Simulation summary

Within HSE06 on r2SCAN geometries, an In atom (bonded to 5 O; to 6 O without the defect; 3.02 Å from the defect) at interstitial H (charge -1; as a hydroxyl; nearest metals Zn at 2.3 Å, Zn at 2.4 Å, In at 2.6 Å, Ga at 2.6 Å and Ga at 2.7 Å) in amorphous In-Ga-Zn oxide (In:Ga:Zn = 2:3:1) (remark: such values missed their lab check, which had only other elements; a learned potential made the glass; metals trap two of the electrons, and in HSE06 such forms are almost never as stable as charge +1; includes a lasting rearrangement of the glass) is found to have a nuclear quadrupole interaction constant C_Q(¹¹⁵In) of 216 MHz.

the reaction N2H4* → 2 NH2* on Ru(10-15) precovered with 2.4 Me-amd per nm² (1.69 nm² cell, Me-amd: N,N'-dimethylacetamidinate) was studied in harmonic transition-state theory on RPBE//rev-vdW-DF2 (remark: any barrier to entering the layer is left out), where its log10 of the reactive sticking coefficient at 300 °C, neglecting site blocking by the layer equals -5.2.

The reaction O-Ta(NMe2)4* + O3 → O-Ta(NMe2)3(NMeCH2-OOOH)* (oxidant's insertion; following O-H* + Ta(NMe2)5 → O-Ta(NMe2)4* + HNMe2; the grafted Ta is bonded to one O of the surface) on hydroxylated α-cristobalite SiO2(101) with 4.9 single silanols per nm² (surface supercell of 1.63 nm²) was studied in r2SCAN+rVV10 (remark: not checked against measurements; an electron probably moves on adsorption; the surface has already gained unpaired spins), where its adsorption energy before reaction, E(adsorbed) − E(separated) equals -1.79 eV.

Within HSE06 hybrid DFT, the Te-vacancy pair (Te_As–Va_Ga) in gallium(III) arsenide (charge -1, spin 1/2, about Cs symmetry, nucleus: Ga with 4 As at 2.45 to 2.48 Å, 2.45 Å from the atom with the most spin, mean of 2 alike) (remark: sensitive to the k-mesh; the isotropic part lacks core polarization) is found to have a gallium-69 contact hyperfine constant of -39.6 MHz and a dipolar hyperfine coupling T(⁶⁹Ga) (A∥ = A_iso + 2T) of 6.10 MHz.